[r²SCAN] amorphous InZnO_x (In/Zn = 5/1), In atom (bonded to 6 O; 2.92 Å from the defect) at interstitial H (charge +1; as a hydroxyl; nearest metals In at 2.6 Å, In at 2.7 Å, In at 2.8 Å, In at 2.9 Å and In at 3.1 Å) (remark: such values missed their lab check, which had only other elements; a learned potential made the glass): quadrupole coupling C_Q of ¹¹⁵In = -114 MHz, field-gradient asymmetry η = 0.84